Computed values

Compound  Space group  System  Theory  Remark  Result
Zr4CoGa  No. 124  neutral Co-site vacancy (VCo), 24-atom cell  DFT (r2SCAN)  -  mean outward shift of the defect site's first shell of neighbours 0.031 Å; largest shift of a host atom 0.033 Å
MnAuAg (110)  No. 107  7.1 Å film  DFT-PBEsol  -  work function 4.6 eV
KTlO  C2/m  (010) surface, 5.4 Å film  hybrid DFT (HSE06)  -  electron affinity 2.1 eV
Ba2HfZrF12  No. 21  -  hybrid DFT (HSE06)  doubtful: two programs disagree under PBEsol  mean distance to the nearest neighbour 2.145 Å
ZnVO3  Pnma  (001) surface, 5.0 Å film  DFT-PBEsol  -  surface energy 1.1 J/m2
NbAu2  No. 139  -  hybrid DFT (HSE06)  doubtful  density of states within about 0.2 eV of the Fermi level 0.548 states/eV per atom; mean Fermi velocity 7.236 10⁵ m/s
Ba2HoNbO6  Fm-3m  Rb substituting for Ba, 1 in 8  DFT (r2SCAN)  -  net spin moment of the cell 17 μB; largest spin moment on one atom 3.994 μB
9R-barium ruthenate  -  Pb substitutional on Ru (PbRu) (site 2 of 2), 1 in 6  hybrid DFT (HSE06)  -  density of states within about 0.4 eV of the Fermi level 0.438 states/eV per atom